First-principles data

Compound & Case & Theory & Remark & Result \\
\hline
isolated slab with 8 metal-atom layers built from bulk P21/c HfO₂ in the (001) orientation & surface loading of 2 H₂O for every 26 Å² of each face & r²SCAN on r²SCAN+rVV10 geometries & the same calculation in r2SCAN+rVV10 missed its lab check & surface energy γ (mean of both faces, relative to the crystal and free H2O at 0 K) -0.09 J/m2; [E(slab + n H₂O) − E(bare slab) − n E(H₂O)]/n -1.529 eV \\
slab model of the orthorhombic Pca21 ZrO₂ (100) surface (free-standing, 6 cation layers) & polar axis along c, 1 O replaced by NH on each surface per 26 Å² cell & one-shot HSE06 on r²SCAN+rVV10 orbitals and geometries & not checked against measurements & surface energy γ (mean of both faces, relative to the crystal and free NH3 and H2O at 0 K) 2.04 J/m2; energy with respect to the bulk monoclinic (P21/c) phase and isolated NH₃ and H₂O molecules at 0 K 607.3 meV per cation; energy of the parent bulk crystal relative to the bulk monoclinic (P21/c) phase 62.4 meV per cation; energy per O-to-NH exchange on the clean film by reaction with NH₃ and loss of H₂O (products minus reactants) 1.065 eV \\
unsupported 5-cation-layer Hf₀.₅Zr₀.₅O₂ (101) slab cleaved from the tetragonal P42/nmc phase & 1×2 periodicity, adsorbate-free, plane-by-plane Hf/Zr alternation, hkl relative to a 3.6 × 3.6 × 5.2 Å cell & PBEsol on r²SCAN+rVV10 geometries & not checked against measurements & surface energy γ (mean of both faces) 1.19 J/m2; energy with respect to the bulk monoclinic (P21/c) phase 441.6 meV per cation; energy of the parent bulk crystal relative to the bulk monoclinic (P21/c) phase 106.6 meV per cation; absolute electrostatic potential energy difference between the vacuum regions on either side of the slab 0.03 eV \\